Simulation summary

With DD-RSH-CAM, we obtain for ZnBeS2 (R3m, #160) (under biaxial strain of -0.8% in the (0001) plane) a calculated band gap of 4.32 eV.
With HSE06 hybrid DFT, we obtain for Ga3Ag2Ta (P4mm, #99) a calculated band gap of 0.00 eV.